Calculated properties

r2SCAN with HSE06 band edges predicts that the Cr_Li defect in Nb3TaLi4O12 [R3] (site at 0 0 0.5, multiplicity 3, Wyckoff letter a) (remark: further charges may be stable) has an E_ZPL (electron capture, initial charge +3) of 3.16 eV, a lattice relaxation energy for electron capture by the +3 charge state of 0.96 eV, an avg. phonon energy (e⁻ capture at q = +3) of 76 meV, a lower bound on the electron–phonon coupling strength (Huang–Rhys S) for electron capture at defect charge +3 of 12.5, a classical nonradiative multiphonon (NMP) barrier for electron capture in charge state +3 of 1.27 eV and a peak photon energy emitted if electron capture by the +3 charge state is radiative of 2.20 eV.
r²SCAN gives the neutral Vac_Hg defect in NaCl-type HgSe (Hg-rich regime) (remark: Another defect let the crystal relax to a form that is 8 meV per atom lower, so the crystal may be unstable, though in a metal so small a gain may come from the sampling of k-points) a formation energy E_f of 1.2 eV.
r2SCAN with HSE06 band edges predicts that N on O's site in NaHf2(AsO4)3 [R-3c] (site 36f at 0.01 0.19 0.19, in the growth that favours it most) has a defect formation enthalpy with the Fermi energy at midgap of 3.49 eV.
HSE06 predicts that the (Vac_N–P_N) defect complex in GaN (remark: shallow levels aren't counted) has a most positive stable charge state of 3 e and a minimum stable charge of -1 e.
r²SCAN gives the (110) surface of Sr4MgFe3O12 [Im-3m] (ending in half a plane of O over half a plane of O and Sr2MgFeO2) an E_vac − EF of 5.7 eV.
HSE06 predicts that Sb on Se's site in orthorhombic Sb2Se3 [Pnma] (site 4c at 0.37 0.25 0.55) has a (+/-) level relative to the valence band maximum of 0.82 eV and a (+/-) level's depth below the conduction band minimum of 0.62 eV.
r²SCAN gives ordered Sr0.5Ca0.5O2(20-1) surface [C2/m] (O-terminated, with Sr beneath, from the bulk band edges) a CBM depth below vacuum of 1.1 eV.
r²SCAN gives the (10-10) surface of KLiBeF4 [P63] (ending in F over 2 K and, on the other side, ending in LiBeF2 over F) a surface energy γ̄ (mean of top and bottom surfaces) of 0.51 J/m^2, a filled surface-state position with respect to the VB maximum of 1.28 eV and an average isotropic surface stress (positive = tensile) of 0.0 N/m.
r2SCAN with HSE06 band edges predicts that the Vac_Si defect in CuY3SiS7 [P63] (under the most favorable growth conditions for the defect) (remark: further charges may be stable) has a formation energy E_f of the defect with charge -4 for a Fermi level at the top of the valence band of 8.64 eV.
r2SCAN with HSE06 band edges predicts that the F_Se defect in Cu3POSe3 [Cm] (Wyckoff 2a (1.0, 0, 0.36), at the chemical potential limit that most favors the defect) has a defect formation enthalpy with the Fermi energy at midgap of 1.38 eV.
r²SCAN predicts that the (110) surface of CdP2 [Pna21] (ending in Cd over CdP2) has a surface energy per unit area of 0.6 J/m^2.
r²SCAN predicts that GaTa2C MAX phase(0001) surface [P63/mmc] (Ta-terminated, with C beneath) has an E_vac − EF of 5.0 eV.
r2SCAN with HSE06 band edges gives O vacancy in K2NiF4-type Ca2GeO4 [I4/mmm] (site 4e at 0 0 0.16, in the growth that favours it most) (remark: further charges may be stable) a defect formation enthalpy with the Fermi energy at midgap of 1.07 eV.
r2SCAN with HSE06 band edges gives Cl on O's site in SrZr6O2F22 [P63mc] (site 2b at 1/3 2/3 0.35) (remark: The perfect crystal gains by a distortion that a defect or a carrier set off in another calculation, so it is probably unstable at 0 K, and these numbers are for the undistorted form) a (+/0) level relative to the valence band maximum of 5.49 eV and a (+/0) level's depth below the conduction band minimum of 1.29 eV.
r2SCAN with HSE06 band edges gives the Sb_Te defect in SnTe3O8 [Ia-3] (under the most favorable growth conditions for the defect) a formation energy E_f of the defect with charge +1 for a Fermi level at the top of the valence band of 0.28 eV, a formation energy E_f of the defect with charge 0 for a Fermi level at the top of the valence band of 1.40 eV and a formation energy E_f of the defect with charge -1 for a Fermi level at the top of the valence band of 3.18 eV.
r²SCAN predicts that In2Zr6N(100) surface [Fm-3m] (Zr2In2-terminated, with Zr4N beneath) has an E_vac − EF of 3.5 eV.